compound; case; theory; remark; quadrupole coupling C_Q of ¹⁷O [MHz]
amorphous-phase InGaZnO4; "O atom (bonded to 1 In, 1 Ga and 1 Zn; 3.60 Å from the defect) at interstitial H (charge -1; as a hydroxyl; nearest metals Zn at 2.3 Å, Ga at 2.5 Å, Zn at 2.8 Å, Ga at 2.9 Å and Ga at 3.2 Å)"; LAK on r2SCAN geometries; "such values missed their lab check; a learned potential made the glass; it may ionize in a larger cell; metals trap two of the electrons, and in HSE06 such forms are almost never as stable as charge +1; includes a lasting rearrangement of the glass"; -3.18